Simulation summary

| Formula | Case | Method | Remark | Result |
|---|---|---|---|---|
| disordered RuO2/Ru(0001) with 3.8 OH nm⁻², a stand-in for ruthenium's native oxide | reaction O-H* + CoCp2 → O-Co(C5H5)* + CpH (CoCp2 = bis(cyclopentadienyl)cobalt), 1.57 nm² cell | r2SCAN+rVV10 | not checked against measurements; one patch of a glass that a learned potential made | reaction energy to the adsorbed products, relative to the separated reactants -0.31 eV; reaction energy from the separated reactants to the separated products 0.91 eV; ΔEr for non-interacting reactants going to non-interacting products, with the surface annealed 0.09 eV; desorption energy of the gaseous by-product 1.22 eV |
| NH2/H-terminated Si(100)-(2×1) (one of each per dimer, all NH2 on the same side of the dimer row) | reaction [C4H9S]* + Hf(NMe2)4 → NMe2* + [C4H9S]Hf(NMe2)3 (Hf(NMe2)4 = tetrakis(dimethylamido)hafnium) at a full inhibitor layer of butanethiol (bound by BuSH + NH2* → C4H9S* + NH3; 3.4 per nm²), 1.18 nm² cell | optB88-vdW//r2SCAN+rVV10 | not checked against measurements | transition-state energy relative to the separated reactants 1.23 eV; activation barrier from the adsorbed state 2.15 eV; reaction energy to the adsorbed products, relative to the separated reactants -1.29 eV; reaction energy from the separated reactants to the separated products 0.07 eV |
| bare Ru(0001) | reaction C6H9* + H2O → BuCCH + OH* at a full inhibitor layer of 1-hexyne (bound by BuCCH → C6H9* + ½ H2; 6.3 per nm²), 1.57 nm² cell | r2SCAN+rVV10 | - | Bader charge of the reacting O atom at the transition state -1.12 e; Bader charge of the reacting H atom at the transition state 0.49 e |
| methyl-terminated amorphous SiO2 with residual OH (2.8 Si-CH3 and 1.4 OH per nm²), a model of SiOCH | N2H4 adsorbed on a full inhibitor layer of acetic acid (bound by AcOH + OH* → C2H3O2* + H2O; 0.7 per nm²), 1.45 nm² cell | r2SCAN+rVV10 | this method missed its lab check on layers' densities and losses; one patch of a glass that a learned potential made; the slab may have a lower form | molecular ΔE_ads (negative for binding) -0.57 eV |
| clean (100)-oriented TiN surface | reaction LaCp3 → La(C5H5)2* + C5H5* (LaCp3 = tris(cyclopentadienyl)lanthanum) at a full inhibitor layer of butanethiol (bound by BuSH → C4H9S* + ½ H2; 5.6 per nm²), less one molecule per cell,, 1.78 nm² cell, gas at 10 Pa | transition-state theory on rev-vdW-DF2//r2SCAN+rVV10 | not checked against measurements; from a constrained structure, not a true saddle; the reference layer relaxed to a lower form; with estimated vibrations | common logarithm of the forward reaction rate coefficient (per second, from the adsorbed state) at 250 °C -44.7 |
| (001)-oriented monoclinic HfO2 with an aminated surface of 3.8 NH2 bridges and 3.8 OH bridges per nm² | reaction MoCl5 → MoCl4* + Cl*, 1.06 nm² cell, gas at 10 Pa | transition-state theory on r2SCAN+rVV10 | this method missed its lab check on sticking probabilities; a higher saddle may lie on the way; an unconfirmed saddle; the adsorbed molecule has a nearly broken bond; the saddle may be that of another motion; the slab has a lower form; with estimated vibrations | log10(A / s⁻¹) for the reaction from the adsorbed state at 250 °C 13.7; common logarithm of the forward reaction rate coefficient (per second, from the adsorbed state) at 250 °C 12.6 |
| β-Si3N4(0001) surface terminated with 6.0 Si-H and 6.0 NH groups per nm² | reaction Si-H* + Hf(NMe2)4 → Si-NMe2* + HfH(NMe2)3 (Hf(NMe2)4 = tetrakis(dimethylamido)hafnium), 1.50 nm² cell, gas at 10 Pa | transition-state theory on HSE06-D3(BJ)//r2SCAN+rVV10 | r2SCAN+rVV10 missed its lab check on sticking probabilities; with estimated vibrations | common logarithm of the forward reaction rate coefficient (per second, from the adsorbed state) at 250 °C -2.7 |
| wurtzite CoO(0001) with 5.7 bridging OH per nm² (a model of cobalt's native oxide) | reaction Ru(acac)2(CO)2 → Ru(acac)(CO)2* + acac* (Ru(acac)2(CO)2 = bis(acetylacetonato)dicarbonylruthenium), 1.40 nm² cell | HSE06-D3(BJ)//r2SCAN+rVV10 | not checked against measurements | E(adsorbed products) − E(separated reactants), with the surface annealed -1.38 eV |
| bare CoSi2(111), ending in a Si-Co-Si trilayer | RuO4 adsorbed, 1.10 nm² cell | rev-vdW-DF2//r2SCAN+rVV10 | not checked against measurements | molecular ΔE_ads (negative for binding) -4.97 eV |
| clean Cu(111) | reaction [C4H9S]* + Ru(EtCp)(dmpd) → dmpd* + [C4H9S]Ru(EtCp) (Ru(EtCp)(dmpd) = (2,4-dimethylpentadienyl)(ethylcyclopentadienyl)ruthenium) at a full inhibitor layer of butanethiol (bound by BuSH → C4H9S* + ½ H2; 6.1 per nm²), less one molecule per cell,, 1.48 nm² cell, gas at 10 Pa | transition-state theory on r2SCAN+rVV10 | not checked against measurements; an inhibitor lifts off the surface, over an unknown barrier; from a constrained structure, not a true saddle; its electronic state is in doubt; with estimated vibrations | log10(A / s⁻¹) for the reaction from the adsorbed state at 250 °C 14.1; common logarithm of the forward reaction rate coefficient (per second, from the adsorbed state) at 250 °C -33.9 |
| bare C54-TiSi2(001) | reaction Hf(NMe2)4 → C8H23HfN4* + H* (by C-H scission; Hf(NMe2)4 = tetrakis(dimethylamido)hafnium) at a full inhibitor layer of 3-hexyne (bound by hexyne → C6H9* + H*; 2.6 per nm²), less one molecule per cell,, 1.57 nm² cell, gas at 10 Pa | transition-state theory on optB88-vdW//r2SCAN+rVV10 | not checked against measurements; assumes that the H is carried off; from a constrained structure, not a true saddle; the slab has a lower form; with estimated vibrations | log10(r_net / s⁻¹) per site at 250 °C, competing reactions neglected 0.3; log10(r_net / s⁻¹) per site at 350 °C, competing reactions neglected -0.9 |
| amorphous Ta2O5 with 4.7 OH per nm² | reaction O-H* + Mo(MeCp)(CO)2(NO) → O-Mo(CO)2(NO)* + MeCpH (Mo(MeCp)(CO)2(NO) = dicarbonyl(methylcyclopentadienyl)(nitrosyl)molybdenum), 1.27 nm² cell, gas at 10 Pa | transition-state theory on optB88-vdW//r2SCAN+rVV10 | r2SCAN+rVV10 missed its lab check on sticking probabilities; an upper limit; one patch of a glass that a learned potential made; the slab has a lower form | Arrhenius Ea of the reaction from the adsorbed state at 250 °C 1.02 eV; common logarithm of the forward reaction rate coefficient (per second, from the adsorbed state) at 250 °C 3.4; log10 of the reactive sticking coefficient at 250 °C -2.8 |
| clean W(110) | reaction [C4H9S]* + Hf(MeCp)2Me2 → Me* + [C4H9S]Hf(MeCp)2Me (Hf(MeCp)2Me2 = dimethylbis(methylcyclopentadienyl)hafnium) at a full inhibitor layer of butanethiol (bound by BuSH → C4H9S* + ½ H2; 6.1 per nm²), less one molecule per cell,, 1.48 nm² cell | rev-vdW-DF2//r2SCAN+rVV10 | not checked against measurements; from a constrained structure, not a true saddle; the reference layer relaxed to a lower form | transition-state energy relative to the separated reactants 5.42 eV; activation barrier from the adsorbed state 6.00 eV |
| hydroxylated h-La2O3(0001) with 10.0 OH nm⁻² | reaction [C4H9S]* + MoCl5 → Cl* + [C4H9S]MoCl4 at a full inhibitor layer of butanethiol (bound by BuSH + OH* → C4H9S* + H2O; 5.8 per nm²), 1.20 nm² cell, gas at 10 Pa | transition-state theory on HSE06-D3(BJ)//r2SCAN+rVV10 | not checked against measurements; a higher saddle may lie on the way; an unconfirmed saddle; its electronic state is in doubt; the slab has a lower form; the surface has many forms, and lower ones may exist; with estimated vibrations | Arrhenius Ea of the reaction from the adsorbed state at 400 °C 2.36 eV; common logarithm of the forward reaction rate coefficient (per second, from the adsorbed state) at 400 °C -6.2 |
| Cu2O(100) with 5.6 bridging OH per nm² (a model of copper's native oxide), carrying the product of O-H* + RuCpEt(CO)2 → O-RuEt(CO)2* + CpH | reaction RuEt(CO)2* + H2 → RuH(CO)2* + C2H6, 1.43 nm² cell, gas at 10 Pa | transition-state theory on r2SCAN+rVV10 | not checked against measurements; its electronic state is in doubt; the path was followed in a higher electronic state; the precursor's own reaction is doubtful | −kB d ln k_des/d(1/T) of the gaseous product at 250 °C 0.24 eV; log₁₀ of the Arrhenius prefactor for desorption of the gaseous reaction product, in s⁻¹, at 250 °C 14.2; base-10 logarithm of the product desorption rate constant in s⁻¹ at 250 °C 11.9 |
| clean Mo(110) | MoO2Cl2 adsorbed on a full inhibitor layer of hexanethiol (bound by HexSH → C6H13S* + ½ H2; 5.9 per nm²), less one molecule per cell,, 1.54 nm² cell | transition-state theory on r2SCAN+rVV10 | not checked against measurements; it binds more strongly between the inhibitors; the adsorbed precursor is ionized, so this holds only at about one per cell; the reference layer relaxed to a lower form; with estimated vibrations | Arrhenius activation energy for molecular desorption (400 °C) 0.75 eV; log10 of the frequency factor for molecular desorption in s⁻¹ at 400 °C 16.4; 250 °C rate constant for desorption as the intact molecule, as log10(k/s⁻¹) 9.1; 400 °C rate constant for desorption as the intact molecule, as log10(k/s⁻¹) 10.8; 550 °C rate constant for desorption as the intact molecule, as log10(k/s⁻¹) 11.8 |
| a-Al2O3 (7.2 OH/nm²) | reaction C10H23OSi* + H2 → C10H24OSi + H* at a full inhibitor layer of (dimethylamino)dimethyl(octyl)silane (bound by SiMe2(nOct)(NMe2) + H* → SiC10H23* + C2H7N; 2.7 per nm²), 1.11 nm² cell, gas at 10 Pa | transition-state theory on ωB97M-V//r2SCAN+rVV10 | r2SCAN+rVV10 missed its lab check on layers' densities and losses; crowded by its periodic images; includes a surface proton's move; one patch of a glass that a learned potential made; the slab has a lower form | Arrhenius Ea of the reaction from the adsorbed state at 250 °C 1.90 eV; common logarithm of the forward reaction rate coefficient (per second, from the adsorbed state) at 250 °C -6.8 |
| bare Ta(110) | tricarbonyl(trimethylenemethane)ruthenium adsorbed, 1.23 nm² cell | rev-vdW-DF2//r2SCAN+rVV10 | this method missed its lab check on desorption; the adsorbed molecule has a nearly broken bond | molecular ΔE_ads (negative for binding) -7.00 eV |
| bare tetragonal W2N(001), of the β-Mo2N type | tetrakis(dimethylamido)hafnium adsorbed, 1.46 nm² cell | transition-state theory on rev-vdW-DF2//r2SCAN+rVV10 | not checked against measurements; its electronic state is in doubt; the slab has a lower form | Arrhenius activation energy for molecular desorption (250 °C) 4.01 eV; 150 °C rate constant for desorption as the intact molecule, as log10(k/s⁻¹) -23.1; 250 °C rate constant for desorption as the intact molecule, as log10(k/s⁻¹) -14.0; 350 °C rate constant for desorption as the intact molecule, as log10(k/s⁻¹) -7.8; 450 °C rate constant for desorption as the intact molecule, as log10(k/s⁻¹) -3.4 |
| bare CoSi2(111), ending in a Si-Co-Si trilayer versus amorphous SiO2 with 4.1 OH per nm² | initial uptake of RuO4 with no inhibitor, precursor at 10 Pa | transition-state theory on optB88-vdW//r2SCAN+rVV10 (no better than guessing on published processes) | r2SCAN+rVV10 missed its lab check on sticking probabilities; first steps on ideal surfaces, not a film's selectivity; one patch of a glass that a learned potential made; the limits are for a further step that takes 1 s or no time; the slab has a lower form; this approach missed its lab check on selectivity; uptake on CoSi2(111) may be too high | lower limit of log10 of the uptake rate on CoSi2(111) over that on SiO2 at 150 °C 10.1; lower limit of log10 of the uptake rate on CoSi2(111) over that on SiO2 at 250 °C 9.0; lower limit of log10 of the uptake rate on CoSi2(111) over that on SiO2 at 350 °C 8.2; log10 of the CoSi2(111)/SiO2 uptake rate ratio, upper limit, at 150 °C 22.2; log10 of the CoSi2(111)/SiO2 uptake rate ratio, upper limit, at 250 °C 21.1; log10 of the CoSi2(111)/SiO2 uptake rate ratio, upper limit, at 350 °C 20.3 |
| bare cubic TaN(100), distorted versus amorphous SiO2 with 4.1 OH per nm² | initial uptake of tricarbonyl(1,3-cyclohexadiene)ruthenium with no inhibitor, precursor at 10 Pa | transition-state theory on rev-vdW-DF2//r2SCAN+rVV10 (no better than guessing on published processes) | this method missed its lab check on sticking probabilities; first steps on ideal surfaces, not a film's selectivity; one patch of a glass that a learned potential made; the limits are for a further step that takes 1 s or no time; the slab has a lower form; this approach missed its lab check on selectivity; uptake on SiO2 may be too low; uptake on TaN(100) may be too high | lower limit of log10 of the uptake rate on TaN(100) over that on SiO2 at 150 °C 5.1; lower limit of log10 of the uptake rate on TaN(100) over that on SiO2 at 250 °C 5.2; lower limit of log10 of the uptake rate on TaN(100) over that on SiO2 at 350 °C 5.3; log10 of the TaN(100)/SiO2 uptake rate ratio, upper limit, at 150 °C 14.5; log10 of the TaN(100)/SiO2 uptake rate ratio, upper limit, at 250 °C 14.6; log10 of the TaN(100)/SiO2 uptake rate ratio, upper limit, at 350 °C 12.9 |
| bare W-terminated (0001) WC | reaction HfCp(NMe2)3 → Hf(C5H5)(NMe2)2* + NMe2* (HfCp(NMe2)3 = (cyclopentadienyl)tris(dimethylamido)hafnium), 0.88 nm² cell | RPBE//r2SCAN+rVV10 | not checked against measurements | reaction energy to the adsorbed products, relative to the separated reactants 1.21 eV |
| clean Ir(111) | reaction Ru(tmm)(CO)3 → C7H5O3Ru* + H* (by C-H scission; Ru(tmm)(CO)3 = tricarbonyl(trimethylenemethane)ruthenium) at a full inhibitor layer of (dimethylamino)trimethylsilane (bound by SiMe3(NMe2) → SiC5H14N* + ½ H2; 1.9 per nm²), 1.59 nm² cell | r2SCAN+rVV10 | not checked against measurements; the inhibitors move aside, over an unknown barrier | reaction energy to the adsorbed products, relative to the separated reactants -1.05 eV |